First-principles data

With MS2, we obtain for ZrSeTe (P21/m) an average DOS within approximately ±0.2 eV of the Fermi level of 0.122 states/eV per atom.
With SevenNet-l3i5 (machine-learned potential), we obtain for intermetallic Mo2Co5Ni (Amm2) a G_Hill of 69.05 GPa, a Young's modulus E in the Hill approximation of 189.3 GPa, a Voigt-Reuss-Hill Poisson ratio ν_VRH of 0.371, a polycrystalline longitudinal sound velocity of 5.881 km/s, an aggregate shear-wave velocity V_S of 2.662 km/s and an elastic Debye temperature θ_D of 394.6 K.
With HSE12, we obtain for Ba4SrMgN2Bi2 (Cmmm) a calculated direct band gap of 0.380 eV.
Experiment gives SnO2 (P42/mnm) a bulk modulus of 212.3 GPa (adiabatic). With r²SCAN, we obtain for anatase-type tin(IV) oxide a bulk modulus B of 165 GPa.
With rMS-RPBEl, we obtain for ordered Tl2Se2.5Te0.5 (I4/m) (at 1.5 GPa) a calculated band-gap energy of 0.00 eV.
With HSE, we obtain for intermetallic La3RuSn (Pm-3m) (at 4 GPa) an average DOS within approximately ±0.2 eV of the Fermi level of 0.372 states/eV per atom.
With r²SCAN, we obtain for intermetallic IrGa2Al6 (P-62m) a heat of formation of -0.28 eV/atom.
Calculations on K3SbO4 (P-43n) (-1.5% biaxial strain in the (001) plane) with r²SCAN yield an E(ε) − E(0) of 2.689 meV atom⁻¹ and a direction-averaged in-plane stress σ_ip (positive for tension) of -1.232 GPa.
With GGA-PBEsol, we obtain for cadmium zinc selenide (CdZn6Se7) (R3m) a hole effective mass (harmonic mean over directions) of 0.336 m_0.
With AM05, we obtain for intermetallic Rh4IrPtAl6 (P4/mmm) an average DOS within approximately ±0.4 eV of the Fermi level of 0.313 states/eV per atom.
With MS1, we obtain for C6H2F4O2 (P21/c) (+3% biaxial strain in the (010) plane) (remark: doubtful) a hole effective mass (harmonic mean over directions) of 8.258 m_0.
With SevenNet-l3i5 (machine-learned potential), we obtain for intermetallic FePtPdMn (I-4m2) (remark: not the ground state) a mean atomic volume of 14.4 Å3/atom.